Calculated properties

At the PBE level, a boron dopant on a silicon site (B_Si) (site 2 of 2) in LuSi₂NbO₈ (space group I4̄m2, No. 119) (1 out of 6) (remark: doubtful) shows a net μ_spin per cell of 0.000 μ_B and a maximum spin magnetic moment on a single atom of 0.000 μ_B. According to PBEsol, a neutral silicon-site vacancy (v_Si) in A15 trivanadium silicide (supercell size: 32 atoms) has an average displacement of first-nearest-neighbor atoms away from the defect site of 0.029 Å and a maximum host-atom displacement of 0.034 Å. At the PBE level, a tantalum dopant on a titanium site (Ta_Ti) in tetragonal lead titanate (x_Ta = 16.7%) shows a unit-cell edge length a of 3.920 Å, a c of 4.467 Å, an average nearest-neighbor distance at the doped site of 1.856 Å and a relative variation of the volume per atom of -2.324 %. According to vdW-DF-cx, a (001)-oriented CsGaS₂-mC16 surface (8.3 Å thick film) has an ionization potential (IP) of 5.3 eV.